Calculated properties

Ru₇IrSi₈ [No. 69], neutral Ru-site vacancy (site 2 of 3), 32-site supercell, all Δμ = 0 relative to the elemental phases by HSE06 hybrid DFT (remark: doubtful: it includes the strain energy of another functional's geometry) → ΔE_f 2.23 eV
Ti₆PtNiSi₈ [No. 6], neutral antisite Ni on the Si sublattice (site 7 of 8), 32-site supercell, all Δμ = 0 relative to the elemental phases by HSE06 hybrid DFT (remark: doubtful: it includes the strain energy of another functional's geometry) → ΔE_f -0.10 eV